First-principles data

Within hybrid DFT (HSE06), Ga vacancy point defect near the junction of GaN(0001) and Al₀.₅Ga₀.₅N lattice-coherent with it in the plane (interface 2: N-polar GaN(0001̄) in contact with Al₀.₅Ga₀.₅N, site 6.0 Å into Al₀.₅Ga₀.₅N with 4 N neighbours) (remark: one site in one model; this method missed its lab check) is found to have an E(-1/-2) − E_V, with E_V of Al₀.₅Ga₀.₅N of 2.05 eV and a conduction band minimum of Al₀.₅Ga₀.₅N minus the (-1/-2) charge transition level of 2.10 eV.